Calculated properties

melt-quenched amorphous Ge0.38Te0.35Si0.27 / r2SCAN with HSE06's shift (remark: a learned potential made the glass; this method failed a lab check: Tauc gap, between like materials) / theoretical Tauc gap energy E_T: 0.636 eV
melt-quenched amorphous Si0.55Y0.36Mg0.09O1.73 / r2SCAN with HSE06's shift (remark: a learned potential made the glass) / theoretical Tauc gap energy E_T: 6.28 eV / n(633 nm): 1.703
amorphous Nb45Ta33Hf22 oxide / r2SCAN with HSE06's shift (remark: a learned potential made the glass) / theoretical Tauc gap energy E_T: 4.34 eV / n(633 nm): 2.096
melt-quenched amorphous Hf0.69Nb0.31O2.16 / r2SCAN with HSE06's shift (remark: a learned potential made the glass) / theoretical Tauc gap energy E_T: 4.22 eV / n(633 nm): 2.154
melt-quenched amorphous yttrium silicon aluminum oxynitride (Y0.55Si0.38Al0.07O1.426N0.176) / r2SCAN with HSE06's shift (remark: a learned potential made the glass) / theoretical Tauc gap energy E_T: 5.13 eV / n(633 nm): 1.852
melt-quenched amorphous Si0.73Sr0.27O1.73 / r2SCAN with HSE06's shift (remark: a learned potential made the glass) / theoretical Tauc gap energy E_T: 6.47 eV / n(633 nm): 1.570
amorphous Ta81Ti13Pb6 oxide / r2SCAN with HSE06's shift (remark: a learned potential made the glass) / theoretical Tauc gap energy E_T: 4.34 eV / n(633 nm): 2.133
melt-quenched amorphous Al0.61Ca0.17B0.14Si0.08O1.46 / r2SCAN with HSE06's shift (remark: a learned potential made the glass) / theoretical Tauc gap energy E_T: 6.02 eV / n(633 nm): 1.634